- a-InGaZnO4 obtained at a quenching rate of 3 K ps⁻¹, O atom (bonded to 3 In and 1 Ga; 3.27 Å from the defect) at interstitial H (charge -1; as a hydroxyl; nearest metals Ga at 2.4 Å, Ga at 2.4 Å, In at 2.6 Å, In at 2.7 Å and In at 2.9 Å): r2SCAN (remark: such values missed their lab check; a learned potential made the glass; metals trap two of the electrons, and in HSE06 such forms are almost never as stable as charge +1) ¹⁷O quadrupolar coupling constant C_Q 1.49 MHz, asymmetry ηQ of the quadrupole coupling tensor 0.34
- the reaction NiCp(NO)* → Ni(cyclo[CCHCHCHCH])(NO)* + H* on Al/Ni-terminated NiAl(110): harmonic transition-state theory on rev-vdW-DF2 (remark: this method missed its lab check on barriers) log10 of the forward rate coefficient in s⁻¹ at 200 °C -2.0, log10 of the forward rate coefficient in s⁻¹ at 300 °C 0.6, log10 of the forward rate coefficient in s⁻¹ at 400 °C 2.4, common logarithm of the rate constant of the back reaction in s⁻¹ per site, at 300 °C and unit coverages 5.8, log10 of the probability of reaction per surface impingement from the gas at 300 °C 0.0
- tetragonal barium copper arsenide BaCu6As2 (space group P4/mmm), r2SCAN structure: LAK + Boltzmann transport with a constant mean free path (remark: not checked against measurements) transverse ordinary magnetoresistance Δρ/ρ0 (three-axis mean, B × mean free path = 100 T·nm) 1.2 %, transverse ordinary magnetoresistance Δρ/ρ0 (three-axis mean, B × mean free path = 1000 T·nm) 29 %, orbital Δρ∥/ρ0 averaged over three axes at Bℓ = 100 T·nm 0.47 %, orbital Δρ∥/ρ0 averaged over three axes at Bℓ = 1000 T·nm 6.2 %
- amorphous In-Ga-Zn oxide (In:Ga:Zn = 3:1:1), In atom (bonded to 5 O at 2.12 to 2.17 Å), defect-free, quenched sample 1: HSE06 on r2SCAN geometries (remark: such values missed their lab check, which had only other elements; a learned potential made the glass; the sign means little, as η is near 1) QCC C_Q for In-115 -155 MHz
- aqueous reaction HF + H16Si10 (SMILES [SiH2]1[SiH]2[SiH2][SiH]3[SiH2][SiH]1[SiH2][SiH]([SiH2]2)[SiH2]3) → H17FSi10 (SMILES F[SiH2][SiH]1[SiH2][SiH]2[SiH2][SiH2][SiH2][SiH]([SiH2]1)[SiH2]2), undissociated molecules at 1 mol/L in pure water, no explicit solvent: ωB97M-V/SMD//B3LYP-D4 (remark: checked against only a few measurements; the continuum hydrates HF too weakly) reaction Gibbs energy ΔrG at 25 °C -63.1 kJ mol⁻¹, electronic energy difference ΔEel (products minus reactants) -90.4 kJ mol⁻¹
- a-WO3 surface (4.1 OH nm⁻²) representing the native oxide of tungsten, reaction O-H* + HfCpCl3 → O-HfCl3* + CpH (HfCpCl3 = trichloro(cyclopentadienyl)hafnium), 1.46 nm² cell: r2SCAN+rVV10 (remark: this method missed its lab check on barriers; one patch of a glass that a learned potential made) barrier height measured from the adsorbed state 0.90 eV, transition-state level, with the zero of energy at the separated reactants -0.32 eV
- Ge(100)-(2×1), with one Cl on each dimer atom, etch step (*Ge)GeCl3 + *Ge-Cl → *Ge-*Ge + GeCl4(g), where the two that stay were already bonded before the step (GeCl4 leaving, with a neighbour's Cl; once the site has reacted with 2 HCl), 1.28 nm² cell: RPBE//r2SCAN+rVV10 (remark: r2SCAN+rVV10 missed its lab check on desorption; includes the strain of a crowded layer) E_rxn to the isolated products -0.95 eV, energy of the desorbed gaseous product relative to its adsorbed state -0.65 eV
- bond cleavage in adsorbed Si3H8 yielding SiH3SiH2SiH2* + H* on the Mo/Si termination of tetragonal MoSi2(110): harmonic transition-state theory on rev-vdW-DF2 (remark: this method missed its lab check on barriers; a bond is so stretched that an adsorbate may be little more than its pieces; it probably has a faster way to split) common logarithm of the rate constant of the back reaction in s⁻¹ per site, at 300 °C and unit coverages 3.3
- CH2C(a) → CHC(a) + H(a) on the Si-terminated (111) face of TiSi2, Strukturbericht C54: r2SCAN+rVV10//rev-vdW-DF2 (remark: the same calculation in rev-vdW-DF2 missed its lab check) activation barrier relative to the adsorbed reactant 1.20 eV
- polar orthorhombic (Pca21) Hf0.5Zr0.5O2 with Er on 6.25% of the cation sites and compensating vacancies on 1.56% of the O sites, (001) film at -2% biaxial strain, one quasi-random Hf15Zr15Er2O63 cell: r2SCAN (remark: not checked against measurements) mean static dielectric constant at fixed strain 22.0, through-thickness static dielectric constant at fixed strain 24.4, tr(ε∞)/3 4.81, εaa(0) at fixed strain, a being the long axis 19.0, κ along b (static, fixed strain) 22.5, clamped static relative permittivity along the polar axis c 24.4
- oxygen-deficient wurtzite ZnO (6.25% of O sites vacant, no charge compensation), stress-free, Zn48O45 cell, uniform polarization reversal through the layered hexagonal structure: r2SCAN+rVV10 average relative displacement of anions and cations on polarization reversal 1.231 Å, average effective charge carried by an anion during switching -2.13 e
- *SiCl3I → *SiCl3 + *I on NbSi2(10-12) (Si-terminated): RPBE//rev-vdW-DF2 TS energy vs. gas-phase reactant 0.60 eV
- isolated neutral Ca–Rb diatomic system, lowest electronic state found, relative to the separate atoms: scalar-relativistic PBE0 (remark: not checked against measurements) interaction energy at a separation of 2 Å 6.105 eV, interaction energy at a separation of 2.2 Å 3.746 eV, interaction energy at a separation of 2.4 Å 2.460 eV, interaction energy at a separation of 2.6 Å 1.692 eV, interaction energy at a separation of 2.8 Å 1.183 eV, interaction energy at a separation of 3 Å 0.833 eV
- H-terminated Si(001)-(2×1) under −1.5% biaxial strain, reaction Si3H8(g) + H* → SiH3* + Si2H6(g) (exchange with a surface group; the molecule's Si atom gives one of its own H atoms to the leaving group, and takes the surface's) at a surface Si atom, 2.29 nm² cell: transition-state theory on r2SCAN+rVV10 (remark: not checked against measurements; a higher saddle may lie on the way) log10 of the rate constant in s⁻¹ from the adsorbed state at 800 °C 4.1, log10 of the rate constant in s⁻¹ from the adsorbed state at 1000 °C 5.5
- Ir(CO)3 adsorbed on Al/Ir-terminated IrAl(110): RPBE//rev-vdW-DF2 (remark: the same calculation in rev-vdW-DF2 missed its lab check) E_f (vs. Ir(s), CH4(g), H2O(g), H2(g)) 4.57 eV
- a-In–Ga–Zn–O with cation ratio In:Ga:Zn = 3:2:1, O atom (bonded to 1 In and 2 Ga at 1.89 to 2.12 Å), defect-free, quenched sample 2: LAK on r2SCAN geometries (remark: such values missed their lab check; a learned potential made the glass) ¹⁷O quadrupolar coupling constant C_Q 3.31 MHz
- the gas-phase dissociative ionization e⁻ + W(CO)3(N2) → W(CO)2(N2)⁺ + CO + 2 e⁻: PBE0-D3(BJ)//ωB97X-D3(BJ) (remark: not checked against measurements) thermodynamic threshold energy at 0 K 10.30 eV
- amorphous Al2O3 with 7.2 F per nm², reaction Al* + F* + Hacac(g) → Al(acac)* + HF(g) at a top Al atom (originally bonded to 2 O and 2 F), 1.11 nm² cell: ωB97M-V//r2SCAN+rVV10 (remark: not checked against measurements; one patch of a glass that a learned potential made; the surface is metastable, as it has a lower form) reaction energy of ligand uptake -0.84 eV
- gaseous GeHCl2⁺, singlet, cation of: dichlorogermyl radical: ωB97X-D3(BJ) harmonic frequency 1 of 6 (lowest to highest) 159 cm^-1, harmonic frequency 2 of 6 (lowest to highest) 480 cm^-1, harmonic frequency 3 of 6 (lowest to highest) 503 cm^-1, harmonic frequency 4 of 6 (lowest to highest) 561 cm^-1, harmonic frequency 5 of 6 (lowest to highest) 699 cm^-1, harmonic frequency 6 of 6 (lowest to highest) 2276 cm^-1
- reaction of adsorbed H2 with adsorbed O to form adsorbed OH and adsorbed H on molybdenum (111): optB88-vdW//rev-vdW-DF2 (remark: not checked against measurements) reaction energy with each species adsorbed separately -0.30 eV
- the reaction Co(Me-amd)* → Co(CH3NC(CH3)NCH2)* + H* on Al/Co-terminated CoAl(110), Me-amd: N,N'-dimethylacetamidinate: RPBE//rev-vdW-DF2 (remark: this method puts whole depositions too far uphill; the program warned about an electronic state) reaction energy with each species adsorbed separately -0.66 eV
- CH3C(CH2)(O)C(CH2)CH2 adsorbed on Ru(10-11): rev-vdW-DF2 closest C(ads)–Ru(surf) contact 2.11 Å, closest H(ads)–Ru(surf) contact 2.00 Å, closest O(ads)–Ru(surf) contact 2.01 Å, longest carbon-carbon bond length in the adsorbate 1.55 Å, internal C-H bond length of the adsorbate 1.15 Å, internal C-O bond length of the adsorbate 1.45 Å
- substitutional Sn at the Co site 4.3 Å below the Co/Si-terminated CoSi(100) surface: rev-vdW-DF2 z(Sn) − z(top atoms of clean surface) -4.27 Å, deviation of the tin atom from the regular lattice position 0.08 Å, Sn–Si nearest-neighbour distance 2.57 Å, Sn–Co nearest-neighbour distance 2.59 Å, q_Bader(Sn) 0.41 e, maximum relaxation distance of any host atom 0.39 Å
- 4H-SiC(000-1) slab with the remaining surface sites capped by H atoms, reaction H(g) + CH3* → CH4(g) (abstraction by a radical) at a surface C atom, a neighbouring C bears H, 0.98 nm² cell: rev-vdW-DF2//r2SCAN+rVV10 (remark: r2SCAN+rVV10 missed its lab check on barriers) intrinsic activation energy (adsorbed state to transition state) 0.88 eV, energy of the activated complex with the isolated reactants taken as zero 0.86 eV, reverse barrier from the adsorbed products 2.01 eV, overall Ea (max. rise from any state to a later state, incl. desorption) 0.88 eV
- cubic Mo-Al compound Mo3Al (space group Pm-3n), disorder due to antisite defects, long-range order parameter 0.89, where 1 is ordered and 0 random: PBEsol N(EF) 0.48 states/(eV atom), ΔE per atom with respect to the ideal crystal 0.052 eV atom⁻¹
- Σ19 (331)[1-10] symmetric tilt grain boundary in bcc Nb: PBEsol + Landauer transport (remark: the same calculation in r2SCAN missed its lab check) area-normalized resistance 0.603 fΩ m², mean electron reflectivity 53.2 %, ballistic Landauer conductance per unit area 0.8814 ×10¹⁵ S/m²
- P42/nmc tetragonal HfO2, Ga on 18.8% of cation sites, compensating O vacancies on 4.69% of O sites, stress-free, one quasi-random Hf26Ga6O61 cell: r2SCAN (remark: not checked against measurements; the tetragonal cell is distorted, and is tetragonal only on average) tr(ε∞)/3 4.49
- cubic W (wolfram) (space group Im-3m), substitutional Sn (W site) at the 1/2⟨111⟩ dislocation of edge character, Burgers vector 1/2⟨111⟩, line along ⟨112⟩, glide plane (110), one defect per 7.7 Å of line: PBEsol (remark: the same calculation in r2SCAN missed its lab check) dislocation binding energy Eb (Eb > 0 means attraction) 1.61 eV
- oxidative addition reaction IrCl(CO)2 + H2O → IrH(OH)Cl(CO)2 in the gas phase: PBE0-D3(BJ)//ωB97X-D3(BJ) (remark: the same calculation in ωB97M-V missed its lab check on activation energies) activation enthalpy at 298 K relative to the separated reactants on the singlet surface 31.4 kJ mol⁻¹
- CHCHCHC surface species on an WSi2(112) slab (tetragonal, Si-terminated): rev-vdW-DF2 Bader charge on the adsorbate (net) -2.34 e, ΔΦ (after minus before adsorption) at one adsorbate per 1.24 nm² -0.30 eV, largest harmonic frequency of the adsorbed species 3077 cm^-1
- the gas-phase dissociative electron attachment e⁻ + C5Me5H → C9H13 (SMILES CC1=C(C)C(C)=C(C)[CH]1) + CH3⁻, parent molecule: pentamethylcyclopentadiene: ωB97M-V//ωB97X-D3(BJ) (remark: not checked against measurements) thermodynamic threshold energy at 0 K 2.82 eV
- antipolar Pbca phase of Hf0.5Zr0.5O2 with La substituted on 6.25% of the cation sites and 1.56% of the O sites vacant for charge compensation, clamped to the polar phase's (001) plane at -2% biaxial strain, in its own lowest orientation, one quasi-random Hf15Zr15La2O63 cell: r2SCAN+rVV10 (remark: not checked against measurements) minimum pseudocubic lattice parameter 4.965 Å, intermediate edge length of the pseudocubic cell 5.176 Å, pseudocubic long-axis length 5.279 Å